Calculated properties

Within r²SCAN+SOC, YMgAg (P-62m) (r2SCAN structure) is found to have a Fermi velocity averaged over the Fermi surface of 4.46 ×10⁵ m/s. GaTa4Se8 (F-43m) (r2SCAN structure) was studied in LAK, where its Fermi velocity averaged over the Fermi surface equals 1.60 ×10⁵ m/s. Within HSE, half-Heusler MgCuSb (F-43m) (r2SCAN-optimized geometry) is found to have a Fermi velocity averaged over the Fermi surface of 6.24 ×10⁵ m/s. Y2CH2 (P-3m1) (r2SCAN-optimized geometry) was studied in r²SCAN, where its Fermi velocity averaged over the Fermi surface equals 4.07 ×10⁵ m/s. YNi4P2 (P42/mnm) (r2SCAN-optimized geometry) was studied in r²SCAN+SOC, where its Fermi velocity averaged over the Fermi surface equals 2.39 ×10⁵ m/s. Within r²SCAN, B2 nickel monoaluminide (Pm-3m) (r2SCAN-optimized geometry) is found to have a Fermi velocity averaged over the Fermi surface of 7.90 ×10⁵ m/s. Within HSE, B2 RhBe (r2SCAN-optimized geometry) is found to have a Fermi velocity averaged over the Fermi surface of 11.3 ×10⁵ m/s. Within r²SCAN+SOC, dinickel germanide (P63/mmc) (r2SCAN-optimized geometry) (remark: the lattice has imaginary phonons at 295 K in one or more functionals) is found to have a Fermi velocity averaged over the Fermi surface of 4.91 ×10⁵ m/s. Within HSE, YNiAl (P-62m) (r2SCAN structure) is found to have a Fermi velocity averaged over the Fermi surface of 5.29 ×10⁵ m/s. La4As3 (I-43d) (r2SCAN-optimized geometry) was studied in HSE (remark: without dispersion, so weakly bound layers or chains may lie too far apart), where its Fermi velocity averaged over the Fermi surface equals 2.74 ×10⁵ m/s. Within r²SCAN+SOC, monoclinic cobalt monogermanide (r2SCAN-relaxed structure, b < c < a) is found to have a Fermi velocity averaged over the Fermi surface of 4.77 ×10⁵ m/s. Within GGA-PBEsol, Ni2Ga3 (P-3m1) (r2SCAN-optimized geometry) is found to have a Fermi velocity averaged over the Fermi surface of 7.88 ×10⁵ m/s. Within GGA-PBEsol, PtBi2 (Pbca) (r2SCAN structure, axes a < b < c) (remark: without dispersion, so weakly bound layers or chains may lie too far apart) is found to have a Fermi velocity averaged over the Fermi surface of 5.23 ×10⁵ m/s. Within GGA-PBEsol, AuCu3-type MgPd3 (r2SCAN-optimized geometry) is found to have a Fermi velocity averaged over the Fermi surface of 5.49 ×10⁵ m/s. kotulskite (PdTe) (P63/mmc) (r2SCAN structure) was studied in HSE, where its Fermi velocity averaged over the Fermi surface equals 8.29 ×10⁵ m/s. ScOsB2 (Pnma) (relaxed using the r2SCAN functional, b the shortest axis and c the longest) was studied in r²SCAN, where its Fermi velocity averaged over the Fermi surface equals 2.58 ×10⁵ m/s.